Calculated properties

When a complex of a La dopant on a Zr site and a Cl dopant on an O site ($\mathrm{La_{Zr}}$–$\mathrm{Cl_{O}}$) in monoclinic ZrO$_{2}$ (P2$_{1}$/c) (charge -1, spin 1/2, on the O site with 3 Zr at a mean 2.09 Å, about C1 symmetry, nucleus: Zr with 7 O at 2.06 to 2.30 Å, 3.09 Å from the atom with the most spin) is calculated with r2SCAN on HSE06 geometries (remark: not checked against measurements), the quadrupole interaction constant eQV_zz/h for zirconium-91 is 12.1 MHz.